First-principles data

Compound & Case & Theory & Remark & Result \\
\hline
a-Ta0.9Sm0.1O2.4 on top of WS2 monolayer & - & r2SCAN & a learned potential made the glass; this method failed its lab check & density of the insulating layer 6.884 g/cm3; electronic dielectric constant of the gate insulator 3.879 \\
Pb (111) on a SnF3 (111) substrate & - & r2SCAN+rVV10 & this method failed a lab check: work of separation & work of separation W_sep 0.32 J/m^2 \\
SiO2 layer on 4H-SiC(0001) with Si replaced by Ga at the interface & areal density 1.74 × 10¹⁴ cm⁻² & HSE06 & includes band bending; an idealized interface; this method failed its lab check & ΔV_dopant (electron energy, SiO2 − SiC) 0.09 eV \\
Er_Ti at the C49-TiSi2(010)/Si0.5Ge0.5(001) interface & areal density 1.62 × 10¹⁴ cm⁻² & r2SCAN & an idealized interface; this method failed its lab check & relative energy of an interstitial in the bulk of Si0.5Ge0.5 (main interface site as zero) 4.04 eV; E(X_Ti, second atomic layer, C49-TiSi2) − E(main interface site) 0.00 eV; E_bulk − E_interface for a substitutional dopant on the Ti site of C49-TiSi2, with E_interface taken at the main interface site 1.23 eV \\
Zr2Si/Si (110) Schottky contact, with Ag segregated at the interface & - & r2SCAN with HSE06 band edges & this method failed its lab check & n-type Schottky barrier 0.44 eV; p-type Schottky barrier 0.67 eV \\
Zr2Si/ZnO (0001) Schottky contact & - & r2SCAN & - & specific interfacial energy -6.27 J/m^2 \\
YCu5 (10-10)/HfO2 (010) (Pbca) Schottky contact & - & r2SCAN+rVV10 with HSE06 band edges & this method failed a lab check: a barrier's change between two metals on one substrate & n-type Schottky barrier 1.18 eV; p-type Schottky barrier 4.83 eV \\
MoSeTe/MoSi2N4 van der Waals heterostructure & - & r2SCAN+rVV10 with HSE06 band edges & - & electron barrier from MoSi2N4 into MoSeTe 0.230 eV \\
AlF3 (0001) on a BaAgSb (0001) substrate & - & r2SCAN+rVV10 & - & work of separation W_sep 1.10 J/m^2; minimum distance across the interface d_min 2.47 angstrom; interface dipole Δ 4.57 eV \\
Ba3P4 (110) on a cubic ZnS (100) substrate & - & r2SCAN+rVV10 with HSE06 band edges & - & hole barrier from Ba3P4 into ZnS 1.18 eV; electron barrier from ZnS into Ba3P4 -1.15 eV \\
Cr on BP(001) & - & r2SCAN & - & specific interfacial energy 1.51 J/m^2 \\
Fm-3m PbSe(111) on R3m InGaZnO4(11-20) & - & r2SCAN+rVV10 with HSE06 band edges & - & hole barrier from PbSe into InGaZnO4 2.39 eV \\